Task: estimate the r²SCAN result for NbTaTi$_{2}$Si$_{8}$ (Pm).
Answer: volume 14.5 Å³ per atom